Computed values

- LaPdAu4 (F-43m): r2SCAN electrons per atom (filled shells, Au 5d) 9.6, band centre from the Fermi level (filled shells, Au 5d) -4.92 eV
- Y6Ir5 (Immm): r2SCAN electrons per atom (filled shells, Y 4d) 2.1, band centre from the Fermi level (filled shells, Y 4d) -2.56 eV, electrons per atom (filled shells, Ir 5d) 8.1, band centre from the Fermi level (filled shells, Ir 5d) -2.51 eV
- Pr$_{2}$B$_{5}$ (C2/c, monoclinic): r2SCAN electrons per atom (filled shells, Pr 5d) 2.0, band centre from the Fermi level (filled shells, Pr 5d) -2.80 eV, electrons per atom (filled shells, B 2p) 2.4, band centre from the Fermi level (filled shells, B 2p) -4.45 eV
- Ba3Sr2InAl5 (P-6m2): r2SCAN electrons per atom (filled shells, Ba 5p) 5.9, band centre from the Fermi level (filled shells, Ba 5p) -14.18 eV, electrons per atom (filled shells, In 5s) 1.6, band centre from the Fermi level (filled shells, In 5s) -4.84 eV, electrons per atom (filled shells, In 5p) 3.3, band centre from the Fermi level (filled shells, In 5p) -0.71 eV